Simulation summary

| Formula | Symmetry | Method | Result |
|---|---|---|---|
| Tl4GeTe3 | Cc | HSE | calculated lowest direct bandgap 0.74 eV; calculated energy gap including spin-orbit interaction 0.39 eV |
| BeO3Zn2 | Cmc21, #36 | GGA-PBE | net magnetic moment μ 0.00 Bohr magnetons per atom |
| BiBrTe | P3m1, #156 | r2SCAN with spin-orbit coupling | valence-band-edge spin splitting calculated with r²SCAN 149 meV; αR (VBM, r2SCAN) 2.19 eV Å; r2SCAN share of the spin texture along one axis near the VBM 50 %; r²SCAN-calculated overall uniaxial share of spin polarisation at the valence band edge 50 %; r2SCAN spin splitting at the conduction band minimum 142 meV |
| CaBeF4 | P21/c | r²SCAN | volume per atom 11.2 Å3/atom |
| B6ScTi2 | P6/mmm, #191 | GGA-PBE | volume per atom 9.0 Å3/atom |
| CuO4PdPtTl | C2/m, #12 | HSE06+D3 | density 9.98 g/cc |
| Al5Ce4Ni15 | Amm2, #38 | r²SCAN | formation energy -0.46 eV atom⁻¹ |
| Al3C4Li3N8O2 | P-3m1, #164 | r²SCAN | volume per atom 9.2 Å3/atom |
| CsCdSb | I41md | HSEsol | formation energy -0.34 eV atom⁻¹ |
| Au2GaBS4 | I222 | r²SCAN | volume per atom 20.5 Å3/atom |
| KO6Pt2 | P-31m, #162 | r²SCAN | density 6.21 g/cc; energy of cohesion 3.90 eV atom⁻¹; density of states at the Fermi level 0.22 per eV per atom |
| GaGdPt | P-62m, #189 | r²SCAN | bulk modulus B 115 GPa |